Computed values

Compound	Space group	Functional	Result
monoclinic Si$_2$Ge$_3$C$_3$	No. 8	DFT-r2SCAN	shear modulus (Hill average) 123.1 GPa; Young's modulus (Hill average) 290.8 GPa; energy of mixing from Si5C3 and Ge5C3 in the I-42m structure 50.11 meV/atom; Poisson's ratio (Hill average) 0.181; Vickers hardness (empirical estimate) 18.58 GPa; longitudinal speed of sound in a polycrystal 8.186 km/s
orthorhombic Cd$_3$Hg$_2$SeS$_4$	No. 44	Stillinger-Weber (force field)	shear modulus (Hill average) 31.88 GPa; Young's modulus (Hill average) 81.68 GPa; highest zone-centre vibration of the computed cell 365.7 cm⁻¹; energy of mixing from Cd3Hg2Se5 and Cd3Hg2S5 in the Imm2 structure 0.275 meV/atom; Poisson's ratio (Hill average) 0.281; longitudinal speed of sound in a polycrystal 4.123 km/s
tetragonal Co$_2$CuAl$_4$	No. 139	EAM (force field)	shear modulus (Hill average) 31.96 GPa; Young's modulus (Hill average) 85.92 GPa; elastic constant C11 121.2 GPa; elastic constant C12 71.45 GPa; elastic constant C13 83.20 GPa; elastic constant C33 108.3 GPa
monoclinic Ba$_2$Cu$_2$O$_3$	No. 12	SG4	shear modulus (Hill average) 17.52 GPa; Young's modulus (Hill average) 46.94 GPa; Poisson's ratio (Hill average) 0.339; longitudinal speed of sound in a polycrystal 3.723 km/s; transverse speed of sound in a polycrystal 1.836 km/s
rhombohedral PdRuF$_6$	No. 148	SevenNet-l3i5 (machine-learned potential)	shear modulus (Hill average) 16.83 GPa; Young's modulus (Hill average) 39.63 GPa; elastic constant C11 37.46 GPa; elastic constant C12 -0.63 GPa; elastic constant C13 19.23 GPa; elastic constant C33 52.86 GPa
V2Pd5	C2/c	MEAM (force field)	shear modulus (Hill average) 59.44 GPa; Young's modulus (Hill average) 163.1 GPa; Poisson's ratio (Hill average) 0.372; longitudinal speed of sound in a polycrystal 5.306 km/s; transverse speed of sound in a polycrystal 2.396 km/s; elastic Debye temperature 329.7 K
rhombohedral Cu$_2$SnBr$_6$	No. 148	PET-OMAD-S+D3(BJ) (machine-learned potential)	shear modulus (Hill average) 13.21 GPa; Young's modulus (Hill average) 33.64 GPa; elastic constant C11 58.34 GPa; elastic constant C12 21.99 GPa; elastic constant C13 9.36 GPa; elastic constant C33 35.43 GPa
hexagonal Mn$_3$Co$_2$Ge$_3$	No. 193	MACE-MPA-0 (machine-learned potential)	shear modulus (Hill average) 68.79 GPa; Young's modulus (Hill average) 172.3 GPa; elastic constant C11 241.4 GPa; elastic constant C12 90.42 GPa; elastic constant C13 34.40 GPa; elastic constant C33 246.8 GPa
monoclinic Fe$_3$Pt$_4$Ni$_2$	No. 12	EAM (force field)	shear modulus (Hill average) 36.30 GPa; Young's modulus (Hill average) 102.1 GPa; Poisson's ratio (Hill average) 0.407; longitudinal speed of sound in a polycrystal 3.820 km/s; transverse speed of sound in a polycrystal 1.515 km/s; elastic Debye temperature 220.7 K
Sc10Ga3As3	P-62m	PET-OMAD-S (machine-learned potential)	shear modulus (Hill average) 60.20 GPa; Young's modulus (Hill average) 144.6 GPa; elastic constant C11 179.4 GPa; elastic constant C12 49.27 GPa; elastic constant C13 35.16 GPa; elastic constant C33 135.7 GPa
orthorhombic Ba$_2$HgSb$_2$	No. 36	DFT-PBEsol	shear modulus (Hill average) 16.74 GPa; Young's modulus (Hill average) 42.89 GPa; Poisson's ratio (Hill average) 0.281; longitudinal speed of sound in a polycrystal 2.897 km/s; transverse speed of sound in a polycrystal 1.599 km/s; elastic Debye temperature 160.0 K
trigonal Cd$_5$HgS$_2$Se$_4$	No. 143	SevenNet-0 (machine-learned potential)	shear modulus (Hill average) 13.21 GPa; Young's modulus (Hill average) 36.17 GPa; elastic constant C11 64.18 GPa; elastic constant C12 39.48 GPa; elastic constant C13 33.31 GPa; elastic constant C33 72.11 GPa
orthorhombic Ta$_2$NbGaN	No. 36	PET-OMat-S (machine-learned potential)	shear modulus (Hill average) 78.56 GPa; Young's modulus (Hill average) 208.5 GPa; highest zone-centre vibration of the computed cell 618.0 cm⁻¹; energy of mixing from Ta3GaN and Nb3GaN in the Cmcm structure -6.610 meV/atom; Poisson's ratio (Hill average) 0.327; longitudinal speed of sound in a polycrystal 5.012 km/s
monoclinic VZn$_2$CdGa$_3$	No. 12	PET-MAD-S 1.6 (machine-learned potential)	shear modulus (Hill average) 46.93 GPa; Young's modulus (Hill average) 119.6 GPa; highest zone-centre vibration of the computed cell 267.7 cm⁻¹; Poisson's ratio (Hill average) 0.274; longitudinal speed of sound in a polycrystal 4.592 km/s; transverse speed of sound in a polycrystal 2.563 km/s
tetragonal BaPd$_2$InAl	No. 129	PET-OMAD-S (machine-learned potential)	shear modulus (Hill average) 17.97 GPa; Young's modulus (Hill average) 49.80 GPa; elastic constant C11 101.0 GPa; elastic constant C12 49.60 GPa; elastic constant C13 64.16 GPa; elastic constant C33 97.81 GPa
trigonal Fe$_7$Co$_2$	No. 164	MEAM (force field)	shear modulus (Hill average) 81.24 GPa; Young's modulus (Hill average) 213.8 GPa; elastic constant C11 341.0 GPa; elastic constant C12 135.7 GPa; elastic constant C13 102.8 GPa; elastic constant C33 375.8 GPa
tetragonal Pb$_4$MgSe$_5$	No. 79	PET-MAD-S 1.6 (machine-learned potential)	shear modulus (Hill average) 22.66 GPa; Young's modulus (Hill average) 58.01 GPa; elastic constant C11 98.03 GPa; elastic constant C12 25.76 GPa; elastic constant C13 15.50 GPa; elastic constant C33 88.11 GPa
triclinic ZnCuMo$_2$O$_8$	No. 2	MACE-MPA-0 (machine-learned potential)	shear modulus (Hill average) 27.34 GPa; Young's modulus (Hill average) 70.72 GPa; highest zone-centre vibration of the computed cell 809.7 cm⁻¹; Poisson's ratio (Hill average) 0.293; longitudinal speed of sound in a polycrystal 4.324 km/s; transverse speed of sound in a polycrystal 2.339 km/s
tetragonal Ti$_2$Ta$_5$	No. 139	SevenNet-l3i5 (machine-learned potential)	shear modulus (Hill average) 20.14 GPa; Young's modulus (Hill average) 57.78 GPa; elastic constant C11 181.8 GPa; elastic constant C12 135.9 GPa; elastic constant C13 127.3 GPa; elastic constant C33 173.5 GPa
monoclinic In$_3$P$_2$Sb	No. 8	MACE-MPA-0 (machine-learned potential)	shear modulus (Hill average) 21.58 GPa; Young's modulus (Hill average) 57.04 GPa; highest zone-centre vibration of the computed cell 306.4 cm⁻¹; Poisson's ratio (Hill average) 0.322; Vickers hardness (empirical estimate) 3.259 GPa; longitudinal speed of sound in a polycrystal 4.064 km/s
rhombohedral Ba$_2$In$_3$GaO$_8$	No. 166	DFT-PBEsol	shear modulus (Hill average) 24.91 GPa; Young's modulus (Hill average) 69.87 GPa; Poisson's ratio (Hill average) 0.403; longitudinal speed of sound in a polycrystal 4.903 km/s; transverse speed of sound in a polycrystal 1.980 km/s; elastic Debye temperature 269.2 K
monoclinic Mg$_2$BeHg$_9$S$_6$Te$_6$	No. 8	PET-OMat-S (machine-learned potential)	shear modulus (Hill average) 14.04 GPa; Young's modulus (Hill average) 37.73 GPa; highest zone-centre vibration of the computed cell 506.6 cm⁻¹; energy of mixing from BeHg3S2Te2 and MgHg3S2Te2 in the R3m structure -4.789 meV/atom; Poisson's ratio (Hill average) 0.344; longitudinal speed of sound in a polycrystal 3.017 km/s
monoclinic ordered PbS$_{0.5}$Se$_{0.5}$	No. 8	MACE-MPA-0 (machine-learned potential)	shear modulus (Hill average) 21.31 GPa; Young's modulus (Hill average) 54.53 GPa; Poisson's ratio (Hill average) 0.280
zircon-type ScVO4	I41/amd	DFT-HSE06	shear modulus (Hill average) 47.43 GPa; Young's modulus (Hill average) 129.8 GPa; elastic constant C11 272.9 GPa; elastic constant C12 84.39 GPa; elastic constant C13 112.3 GPa; elastic constant C33 320.6 GPa
tetragonal Ti$_5$Mn$_4$Fe	No. 123	PET-OMat-S (machine-learned potential)	shear modulus (Hill average) 59.82 GPa; Young's modulus (Hill average) 159.4 GPa; elastic constant C11 278.6 GPa; elastic constant C12 100.4 GPa; elastic constant C13 98.45 GPa; elastic constant C33 277.6 GPa
orthorhombic Pt$_5$PdGe$_2$Si	No. 38	PET-OMAD-S (machine-learned potential)	shear modulus (Hill average) 43.98 GPa; Young's modulus (Hill average) 123.2 GPa; Poisson's ratio (Hill average) 0.400; longitudinal speed of sound in a polycrystal 4.106 km/s; transverse speed of sound in a polycrystal 1.676 km/s; elastic Debye temperature 230.1 K
In3Al2GaSb6	P31m	MACE-MPA-0 (machine-learned potential)	shear modulus (Hill average) 20.94 GPa; Young's modulus (Hill average) 54.30 GPa; highest zone-centre vibration of the computed cell 283.6 cm⁻¹; energy of mixing from InGaSb2 and InAlSb2 in the P3m1 structure -1.926 meV/atom; Poisson's ratio (Hill average) 0.296; Vickers hardness (empirical estimate) 3.162 GPa
KInIBr2	P1	PET-OMAD-S+D3(BJ) (machine-learned potential)	shear modulus (Hill average) 3.54 GPa; Young's modulus (Hill average) 9.97 GPa; highest zone-centre vibration of the computed cell 164.3 cm⁻¹; energy of mixing from KInI3 and KInBr3 in the R3 structure 1.904 meV/atom; Poisson's ratio (Hill average) 0.406; longitudinal speed of sound in a polycrystal 2.320 km/s
tetragonal CuHg$_2$AlSe$_4$	No. 82	DFT-PBEsol	shear modulus (Hill average) 20.22 GPa; Young's modulus (Hill average) 54.64 GPa; elastic constant C11 78.29 GPa; elastic constant C12 53.73 GPa; elastic constant C13 52.95 GPa; elastic constant C33 74.67 GPa
monoclinic Au$_7$Cd$_3$	No. 12	PET-MAD-S 1.6 (machine-learned potential)	shear modulus (Hill average) 15.99 GPa; Young's modulus (Hill average) 45.67 GPa; highest zone-centre vibration of the computed cell 137.2 cm⁻¹; Poisson's ratio (Hill average) 0.428; longitudinal speed of sound in a polycrystal 2.854 km/s; transverse speed of sound in a polycrystal 1.014 km/s
tetragonal Cs$_4$BaSrCd$_2$As$_4$	No. 121	PET-OMAD-S+D3(BJ) (machine-learned potential)	shear modulus (Hill average) 10.60 GPa; Young's modulus (Hill average) 27.97 GPa; highest zone-centre vibration of the computed cell 198.7 cm⁻¹; energy of mixing from Cs2SrCdAs2 and Cs2BaCdAs2 in the P-4m2 structure 1.500 meV/atom; Poisson's ratio (Hill average) 0.319; longitudinal speed of sound in a polycrystal 2.725 km/s
Hf2ZrTiN2	Amm2	MACE-MPA-0 (machine-learned potential)	shear modulus (Hill average) 73.57 GPa; Young's modulus (Hill average) 196.5 GPa; Poisson's ratio (Hill average) 0.335; longitudinal speed of sound in a polycrystal 5.525 km/s; transverse speed of sound in a polycrystal 2.751 km/s; elastic Debye temperature 373.3 K